Calculated properties

We ran PET-OMAD-S (machine-learned potential) on a neutral Ti-on-W antisite in Ti2W (P-3m1) (27-atom cell, Ti-rich) and found that its formation energy is 0.4 eV.